r²SCAN+rVV10 gives isolated Sr atom on substrate-free single-layer h-BN with a 21.8° misorientation tilt boundary of pentagons and heptagons having homonuclear N-N bonds (adatom arriving from the upper side, at its relaxed position) a Bader charge of Sr of 1.55 e, a Hirshfeld-partitioned spin magnetization on Sr of 0.00 Bohr magnetons, a net magnetic moment (spin) of 0.0 Bohr magnetons, a shortest Sr-N distance of 2.25 Å and a shortest Sr-B distance of 2.60 Å.